DFT results

* gallium mononitride, Rh_{i} defect, charge +2, spin 1/2, about Cs symmetry, nucleus: Ga with 4 N at 1.94 Å, 4.19 Å from the atom with the most spin: r²SCAN on HSE06 geometries (remark: the isotropic part lacks core polarization; in a test radical the isotropic part was over 25% off the all-electron value) isotropic hf interaction constant a of ⁶⁹Ga 182 MHz, ⁶⁹Ga anisotropic hyperfine parameter b (A∥ = a + 2b) 13.6 MHz